Computed values

- m-HfO₂ (011) slab in vacuum (P21/c, 8 cation layers), before adsorption: HSE06 on r2SCAN+rVV10 geometries (remark: not checked against measurements; the k-mesh can miss a band edge) Eea relative to the bulk conduction-band edge (mean of both sides) 1.37 eV